DFT results

With r2SCAN ΔSCF, we obtain for an O atom (neighbours Ga at 1.86 Å (which has 4 O), Zn at 1.95 Å (4 O), Zn at 2.06 Å (4 O), Ga at 2.20 Å (4 O); 2.41 Å from the defect) at interstitial H (charge -1; as H on metal; nearest metals Ga at 1.6 Å, Zn at 2.3 Å, Zn at 2.5 Å, In at 3.1 Å and Ga at 3.1 Å) in amorphous InGaZnO4 generated with a cooling rate of 270 K/ps (remark: not checked against measurements; a learned potential made the glass; usually not the lowest form at this charge; without the cell's charged background, about 0.2 eV higher per unit of positive charge) an O 1s core-level binding energy shift relative to the O average in the defect-free film of -0.05 eV.